Simulation summary

| formula | case | theory | Bader charge of the reacting C atom at the transition state [e] | Bader charge of the reacting H atom at the transition state [e] |
|---|---|---|---|---|
| clean Ru(0001) surface | reaction Ru(EtCp)(NC4H4) → C11H12NRu* + H* (by C-H scission; Ru(EtCp)(NC4H4) = (ethylcyclopentadienyl)(pyrrolyl)ruthenium) at a full inhibitor layer of acetic acid (bound by AcOH → C2H3O2* + ½ H2; 7.6 per nm²), less one molecule per cell,, 1.57 nm² of surface per supercell | r2SCAN+rVV10 | 0.15 | 0.01 |